With r²SCAN, we obtain for HfV2 (space group I41/amd, no. 141) a largest atomic moment of 1.07 μB, a magnetisation of 0.00 T, a size of the spin polarisation at Fermi level of 0.00 % and a lead of parallel spins over the best other order of -21 meV per magnetic atom.
Calculations on Cu2SnPS4F (space group P21/c, no. 14) with r²SCAN+rVV10 yield a formation energy of -0.7 eV per atom.
With r²SCAN, we obtain for TiTa2AgZnSn2Ge (space group P4/nmm, no. 129) a volume of 18 Å³ per atom.
Calculations on Sc3PdH4 (space group P4/mmm, no. 123) with r²SCAN (remark: the crystal is unstable) yield an energy to give off H2 of 2.04 eV per molecule.
With r²SCAN, we obtain for La2WO5 (space group P4/nmm, no. 129) (remark: the magnetic order is undecided) a largest atomic moment of 0.36 μB and a magnetisation of 0.00 T.
With r²SCAN, we obtain for Sn2Si (space group P-3) a formation energy of 0.1 eV per atom.
Calculations on NaPmO2 (space group R-3m) with r²SCAN yield a density of 5.52 g/cm³.
With GGA-PBEsol, we obtain for Mo4CH2 (space group Pbam) a formation energy of -0.2 eV per atom.
Calculations on antifluorite diiridium phosphide with r²SCAN yield a shear modulus of 103 GPa and a Young's modulus of 278 GPa.
Calculations on Al6B (space group P-3m1, no. 164) with r²SCAN yield a density of 2.76 g/cm³, an energy above competing phases of 74 meV/atom, a cohesive energy of 3.90 eV/atom and a states at Fermi level of 0.33 per eV per atom.
With r²SCAN, we obtain for YFePdAs2 (space group P3m1, no. 156) a lead of the lowest order, collinear or not, over parallel spins of 133 meV per magnetic atom.
With r²SCAN, we obtain for YScFe2CoIr (space group Cm, no. 8) a volume of 16 Å³ per atom.
With r²SCAN+rVV10, we obtain for YPd3Bi3 (space group Cm, no. 8) a density of 10.40 g/cm³, an energy above competing phases of 74 meV/atom, a cohesive energy of 4.17 eV/atom and a states at Fermi level of 0.36 per eV per atom.
Calculations on CuAs2O6 (space group C2/m, no. 12) (start: HSE06) with G0W0 from HSE06 yield a band gap by G0W0 from HSE06 of 5.05 eV, a least direct gap within one spin by G0W0 from HSE06 of 5.13 eV, a splitting of the conduction edge between the spins by G0W0 from HSE06 of 0.00 eV and a splitting of the valence edge between the spins by G0W0 from HSE06 of 0.00 eV.
With r²SCAN+U+rVV10, we obtain for La2BiNiO6 (space group P-1, no. 2) a volume of 14 Å³ per atom.
Calculations on Tl2PoTe3 (space group C2/m, no. 12) with r²SCAN with spin-orbit coupling yield an inversion energy by r2SCAN (negative if inverted) of -0.16 eV.
With r²SCAN, we obtain for Sr4HfSiO8 (space group Cmmm) a volume of 13 Å³ per atom.
Calculations on Th3Mo2Os5 (space group P-6m2, no. 187) with r²SCAN yield a formation energy of -0.2 eV per atom.
Calculations on AuGaSiF6 (space group P21/c, no. 14) with r²SCAN yield a net magnetic moment of 0.0 μB per atom.
Calculations on RuB4 (space group P42/nmc) with r²SCAN yield a bulk modulus of 316 GPa.
With r²SCAN, we obtain for ZnNbF6 (space group P21/c, no. 14) a density of 5.06 g/cm³, an energy above competing phases of 70 meV/atom and a cohesive energy of 4.59 eV/atom.
Calculations on a (100) slab of LaFe5P3 (space group Pnma, no. 62) with r²SCAN yield a work function of 2.7 eV.
With r²SCAN, we obtain for LaFe4Al8 (space group P1) a Young's modulus of 183 GPa.
With r²SCAN+U, we obtain for Mg7MnV6O14 (space group R-3, no. 148) a gain of a spin spiral over the lowest collinear order of 8.6 meV per magnetic atom, a twist of the spin spiral of 315 ° per nm, a period of the spin spiral of 11 Å and an angle from collinear of the spiral's nearest spins that turn of 82 °.